First-principles data

Q: What does r²SCAN+rVV10 give for CsRbCdSnTe4 (Fdd2) (temperature: 300)?
A: The lattice thermal conductivity in its best direction at 300 K by the Boltzmann equation in r2SCAN is 0.38 W/(m K), the mean lattice thermal conductivity with one isotope of each element at 300 K by the Boltzmann equation in r2SCAN is 0.27 W/(m K), the share of the heat-carrying phonons' scattering that is by four-phonon collisions at 300 K by the Boltzmann equation in r2SCAN is 21.1 %, the free path beyond which half of the heat is carried at 300 K by the Boltzmann equation in r2SCAN is 4.9 nm, the lattice thermal conductivity along a at 300 K by the Boltzmann equation in r2SCAN is 0.38 W/(m K) and the lattice thermal conductivity along b at 300 K by the Boltzmann equation in r2SCAN is 0.20 W/(m K).

Task: estimate the r²SCAN+rVV10 result for Se8S (C2, no. 5).
Answer: energy of formation 0.01 eV per atom